Computed values

Formula	Case	Functional	Remark	Core-level O 1s binding-energy shift (relative to its element's mean in the defect-free film, mean over 32 sites) [eV]	Core-level O 1s binding-energy shift (relative to its element's mean in the defect-free film, lowest of 32 sites) [eV]	Core-level O 1s binding-energy shift (relative to its element's mean in the defect-free film, highest of 32 sites) [eV]	Core-level O 1s binding-energy shift (relative to its element's mean in the defect-free film, mean over the 3 sites where it's bonded to 2 Ga and 1 Zn) [eV]	Core-level O 1s binding-energy shift (relative to its element's mean in the defect-free film, mean over the 4 sites where it's bonded to 2 In) [eV]	Core-level O 1s binding-energy shift (relative to its element's mean in the defect-free film, mean over the 5 sites where it's bonded to 2 In and 1 Zn) [eV]
amorphous InGaZnO4 quenched at 270 K/ps	hydroxyl's O at interstitial H (charge -1; with two electrons trapped on metals)	LAK ΔSCF on r²SCAN geometries	a learned potential made the glass; without the cell's charged background, about 0.2 eV higher per unit of positive charge; some sites may ionize in a larger cell; some sites aren't minima in HSE06; most sites include a lasting rearrangement of the glass; most sites are probably less stable than at charge +1	1.28	0.09	2.25	1.99	0.45	1.07